Compound  Space group  Theory  Remark  Result
trigonal CoBaSiO6  P312  DFT-HSE06  not the ground state  hole conductivity effective mass (directional harmonic mean) 1.392 m₀; Hill-averaged shear modulus G_H 41.15 GPa; VRH-averaged elastic modulus E 110.4 GPa; C11 207.4 GPa; C12 124.7 GPa; C13 61.54 GPa
hexagonal lithium beryllium phosphide LiBeP  P6_3/mmc  DFT-r2SCAN  -  hole conductivity effective mass (directional harmonic mean) 0.453 m₀
rhombohedral Zn3MgS2Te2  R3m  vdW-DF-cx  -  hole conductivity effective mass (directional harmonic mean) 0.357 m₀
monoclinic MnCaBr4Cl2  C2  r²SCAN+rVV10  doubtful  hole conductivity effective mass (directional harmonic mean) 1.053 m₀
monoclinic ZnHgMg2TeS3  Cm  PBEsol+U  -  hole conductivity effective mass (directional harmonic mean) 0.373 m₀; ΔE_mix vs. I-42m Mg2HgZnS4 and I-42m Mg2HgZnTe4 24.92 meV/atom
cubic cesium rubidium potassium antimonide CsRbKSb  F-43m  DFT-r2SCAN  doubtful  hole conductivity effective mass (directional harmonic mean) 0.846 m₀
CuAg3Br4  P-43m  MS0  -  hole conductivity effective mass (directional harmonic mean) 0.843 m₀; ΔE_mix vs. F-43m CuBr and F-43m AgBr 2.991 meV/atom
rhombohedral HfScYMgO6  R3  DFT-r2SCAN  doubtful: two programs disagree under PBEsol  hole conductivity effective mass (directional harmonic mean) 2.551 m₀
Sr4P2ClBr  P2/m  DFT-r2SCAN  doubtful  hole conductivity effective mass (directional harmonic mean) 0.979 m₀
triclinic GaAl3Zn4P4O4  P1  DFT-PBEsol  -  hole conductivity effective mass (directional harmonic mean) 0.841 m₀; Hill-averaged shear modulus G_H 40.34 GPa; VRH-averaged elastic modulus E 106.3 GPa; highest Γ-point phonon frequency of the simulation cell 622.5 1/cm; ΔE_mix vs. Pca21 ZnGaPO and Pca21 ZnAlPO 0.239 meV/atom; ν_VRH 0.318
Hf2ZrNi4Sb4  I-42m  r²SCAN+rVV10  -  hole conductivity effective mass (directional harmonic mean) 0.590 m₀
orthorhombic Ga2Al3P3Se3  Pmm2  HSEsol  -  hole conductivity effective mass (directional harmonic mean) 0.716 m₀; Hill-averaged shear modulus G_H 34.71 GPa; VRH-averaged elastic modulus E 87.58 GPa; highest Γ-point phonon frequency of the simulation cell 462.7 1/cm; ΔE_mix vs. Pmm2 Ga5P3Se3 and Pmm2 Al5P3Se3 -8.349 meV/atom; ν_VRH 0.262